Compound  System  Method  Remark  Result
melt-quenched amorphous InGaZnO<sub>4</sub> (quench rate 3 K/ps)  In atom (bonded to 6 O; to 5 O without the defect; 2.69 Å from the defect) at interstitial H (charge +1; as a hydroxyl; nearest metals Zn at 2.4 Å, In at 2.7 Å, Zn at 2.9 Å, Ga at 3.0 Å and Zn at 3.0 Å)  r2SCAN  not checked against measurements; a learned potential made the glass; includes a lasting rearrangement of the glass; without the cell's charged background, about 0.2 eV higher per unit of positive charge; with the core hole its sign may differ  initial-state contribution to the In 1s binding energy shift from the average over In atoms in the defect-free film 0.34 eV; initial-state In 1s core-level binding energy shift relative to the same atom in the defect-free structure 0.15 eV
α-cristobalite SiO2(101) with 4.9 single silanols per nm²  reaction O-MoCl4* + HCOOH → O-MoCl3(O2CH)* + HCl (co-reactant's ligand exchange; following O-H* + MoCl5 → O-MoCl4* + HCl; the grafted Mo is bonded to one O of the surface), 1.63 nm² cell  transition-state theory on rev-vdW-DF2//r2SCAN+rVV10  r2SCAN+rVV10 missed its lab check on barriers; a lower path may exist  log10 of the rate in s⁻¹ per unoccupied site for gas-phase reactant at 1 Torr crossing the barrier at 100 °C 0.9; log10 of the rate in s⁻¹ per unoccupied site for gas-phase reactant at 1 Torr crossing the barrier at 200 °C 1.0; log10 of the rate in s⁻¹ per unoccupied site for gas-phase reactant at 1 Torr crossing the barrier at 300 °C 1.0; log10 of the rate in s⁻¹ per unoccupied site for gas-phase reactant at 1 Torr crossing the barrier at 400 °C 1.1; log10 of the surface reaction rate constant in s⁻¹, starting from the adsorbed state, at 100 °C 3.6; log10 of the surface reaction rate constant in s⁻¹, starting from the adsorbed state, at 200 °C 5.7
gaseous Ca(mmp)2  mmp: 1-methoxy-2-methyl-2-propoxo  PBE0-D3(BJ)  -  molecular dipole 3.33 D; energy of the highest-lying occupied molecular orbital -5.88 eV; calculated ΔE<sub>HOMO</sub>-LUMO 5.43 eV; ZPE 829.3 kJ/mol; molar entropy under standard conditions of pressure, 298 K 602 J/(mol K); strongest infrared absorption peak, harmonic wavenumber 1142 cm⁻¹
fcc Ir(111)/N (6.9 atoms/nm²)/fcc Ir(111) interface  bottom layer named first, in-plane close-packed rows parallel, upper lead aligned with lower lead  r2SCAN + Landauer transport  this method missed its lab check on sharp joins of pure metals; an idealized interface  specific resistance (resistance × area) 0.643 fΩ m²; ⟨R⟩, average electron reflection probability 54.9 %; Landauer–Büttiker conductance per unit area 0.8543 ×10¹⁵ S/m²
CH<sub>3</sub>CH(CH<sub>3</sub>)OH* dissociation to CH<sub>3</sub>C(CH<sub>3</sub>)OH* + H* at the (0001) surface of cobalt  -  optB88-vdW//rev-vdW-DF2  not checked against measurements  reaction energy relative to isolated adsorbed species, without coadsorbate interactions 0.32 eV
N_O in amorphous In-Ga-Zn-O (In:Ga:Zn = 3:1:2)  where the host O had one 1.80 Å bond to Ga and two bonds to In of 2.07 and 2.24 Å  HSE06 (relaxed in HSE06)  a learned potential made the glass; not checked against measurements, and a related check on crystals missed; one site in one model  incorporation energy of ½N<sub>2</sub> into the O vacancy (initial charge 0, final charge -1, Fermi energy at the CBM, negative if exothermic) 0.91 eV; incorporation energy of ½N<sub>2</sub> into the O vacancy (initial charge +2, final charge -1, Fermi energy at the CBM, negative if exothermic) 1.17 eV
N_O in amorphous In-Ga-Zn-O (In:Ga:Zn = 5:1:6)  -  r2SCAN  a learned potential made the glass; not checked against measurements, and a related check on crystals missed  site-to-site standard deviation of the oxygen vacancy filling energy (from ½N<sub>2</sub>, charge 0 → -1, E<sub>F</sub> at the conduction band minimum) 0.30 eV; site-to-site standard deviation of the oxygen vacancy filling energy (from ½N<sub>2</sub>, charge +2 → -1, E<sub>F</sub> at the conduction band minimum) 0.48 eV
4H-SiC(0001), with one OH on each top Si atom  butanethiol adsorbed, 0.98 nm² cell, gas at 10 Pa  transition-state theory on HSE06-D3(BJ)//r2SCAN+rVV10  not checked against measurements; on the hexagonally stacked one of this polytype's two terraces  log10(θ) at adsorption-desorption equilibrium for the intact molecule, 250 °C, reactions ignored -8.6
Ru(0001), with a full layer of H in fcc hollows  O atom (in C2H2F3O2; bonded to H and C) of reacted CF3COOH (turned into C2H2F3O2 (with H from the slab, on Ru)), coverage 0.99 per nm²  RPBE ΔSCF on r2SCAN+rVV10 geometries  not checked against measurements; other products may be lower  ΔBE(O 1s) vs. O bonded to H and C in CF<sub>3</sub>COOH(g), bare-surface work function added -3.28 eV
Al impurity in the Σ17 (410)/[001] symmetrical tilt grain boundary of fcc Cu  most open Cu substitutional site, solute coverage 1/0.79 nm⁻²  r2SCAN  this method missed its lab check  segregation energy ΔE<sub>seg</sub> from a bulk Cu substitutional site (negative if bound) -0.16 eV
gaseous Fe(O2CH)2  name: bis(formato)iron  r2SCAN-D4//ωB97X-D3(BJ)  not checked against measurements; the double hybrid and the other functionals disagree  E(neutral) − E(anion) with both at the neutral equilibrium geometry 0.79 eV
gaseous Si(SiCl3)Cl⁻  doublet, anion of: chloro(trichlorosilyl)silicon  ωB97X-D3(BJ)  -  Hirshfeld partial charge on the central silicon atom -0.25 e; Hirshfeld charge on the trichlorosilyl ligand -0.47 e; Hirshfeld atomic charge of the terminal Cl on the Si centre -0.28 e; Hirshfeld spin population on the central Si atom 0.72; Hirshfeld spin population on the trichlorosilyl ligand 0.20; Hirshfeld spin population on the terminal Cl atom bonded to the central Si 0.08